DFT results

With r2SCAN meta-GGA, we obtain for ZrAuAl [P63mc] (remark: metallic, and in good metals electrons carry most of the heat) an electronic contribution to the thermal conductivity (WF law, PBEsol, 300 K) of 18 W m⁻¹ K⁻¹, a K/G of 1.72, a longitudinal sound velocity of 4.90 km s⁻¹, a transverse elastic wave velocity v_t of 2.81 km s⁻¹, an average acoustic velocity of 3.12 km s⁻¹, a Debye temperature θ_D of 349 K and an amorphous limit of the lattice thermal conductivity of 0.83 W m⁻¹ K⁻¹.

With r2SCAN meta-GGA, we obtain for GaSb3Ti2 [P-4m2] (remark: metallic, and in good metals electrons carry most of the heat) an electron thermal conductivity k_e at 300 K (WF law) of 21 W m⁻¹ K⁻¹, a K/G of 1.35, a longitudinal sound velocity of 5.19 km s⁻¹, a transverse elastic wave velocity v_t of 3.17 km s⁻¹, an average acoustic velocity of 3.50 km s⁻¹, a Debye temperature θ_D of 382 K and an amorphous limit of the lattice thermal conductivity of 0.86 W m⁻¹ K⁻¹.

Calculations on AgAl5 [P-3m1] with r2SCAN meta-GGA (remark: metallic, and in good metals electrons carry most of the heat) yield an electron thermal conductivity k_e at 300 K (WF law) of 130 W m⁻¹ K⁻¹, a K/G of 3.24, a longitudinal sound velocity of 5.72 km s⁻¹, a transverse elastic wave velocity v_t of 2.67 km s⁻¹, an average acoustic velocity of 3.01 km s⁻¹, a Debye temperature θ_D of 354 K and an amorphous limit of the lattice thermal conductivity of 0.96 W m⁻¹ K⁻¹.

With r2SCAN meta-GGA, we obtain for YHg3 [P63/mmc] (remark: metallic, and in good metals electrons carry most of the heat) an electron thermal conductivity k_e at 300 K (WF law) of 27 W m⁻¹ K⁻¹, a K/G of 4.78, a longitudinal sound velocity of 2.70 km s⁻¹, a transverse elastic wave velocity v_t of 1.09 km s⁻¹, an average acoustic velocity of 1.24 km s⁻¹, a Debye temperature θ_D of 129 K and an amorphous limit of the lattice thermal conductivity of 0.33 W m⁻¹ K⁻¹.

Calculations on 1T-NiTe2 [P-3m1] with r2SCAN+rVV10 (remark: metallic, and in good metals electrons carry most of the heat) yield an electronic thermal conductivity at 300 K from the Wiedemann–Franz law (r2SCAN) of 28 W m⁻¹ K⁻¹, a K/G of 2.04, a longitudinal sound velocity of 3.44 km s⁻¹, a transverse elastic wave velocity v_t of 1.87 km s⁻¹, an average acoustic velocity of 2.09 km s⁻¹, a Debye temperature θ_D of 220 K and an amorphous limit of the lattice thermal conductivity of 0.50 W m⁻¹ K⁻¹.

Calculations on hexagonal Laves phase CeOs2 with r2SCAN meta-GGA (remark: metallic, and in good metals electrons carry most of the heat) yield a Wiedemann-Franz electronic thermal conductivity κ_el at 300 K in PBEsol with spin-orbit coupling of 6.9 W m⁻¹ K⁻¹, a K/G of 8.15, a longitudinal sound velocity of 4.00 km s⁻¹, a transverse elastic wave velocity v_t of 1.30 km s⁻¹, an average acoustic velocity of 1.48 km s⁻¹, a Debye temperature θ_D of 167 K and an amorphous limit of the lattice thermal conductivity of 0.53 W m⁻¹ K⁻¹.

With r2SCAN meta-GGA, we obtain for YZn5 [P6/mmm] (remark: metallic, and in good metals electrons carry most of the heat) an electron thermal conductivity k_e at 300 K (WF law) of 46 W m⁻¹ K⁻¹, a K/G of 1.61, a longitudinal sound velocity of 4.92 km s⁻¹, a transverse elastic wave velocity v_t of 2.87 km s⁻¹, an average acoustic velocity of 3.18 km s⁻¹, a Debye temperature θ_D of 371 K and an amorphous limit of the lattice thermal conductivity of 0.91 W m⁻¹ K⁻¹.

Calculations on LiMgPtSn [F-43m] with r2SCAN meta-GGA (remark: metallic, and in good metals electrons carry most of the heat) yield an electron thermal conductivity k_e at 300 K (WF law) of 82 W m⁻¹ K⁻¹, a K/G of 2.20, a longitudinal sound velocity of 4.29 km s⁻¹, a transverse elastic wave velocity v_t of 2.28 km s⁻¹, an average acoustic velocity of 2.55 km s⁻¹, a Debye temperature θ_D of 297 K and an amorphous limit of the lattice thermal conductivity of 0.75 W m⁻¹ K⁻¹.